Calculated properties

HSE06 hybrid DFT run on Fe2P-type Pd2Ge finished: density of states within about 0.4 eV of the Fermi energy = 0.182 states/eV per atom
BEEF-vdW run on NiP2 (space group Pnnm), Ag substituting for Ni, 25% Ag finished: density of states within about 0.4 eV of the Fermi energy = 0.375 states/eV per atom